Computed values

According to LDA, a sheet of Ga2TeSe in P3m1 (3 layers) (remark: doubtful) has an ionization potential of 4.49 eV.

According to rVV10, a freestanding sheet of monoclinic WMo2S6 in Cm (1-layer) has an ionization potential of 6.01 eV.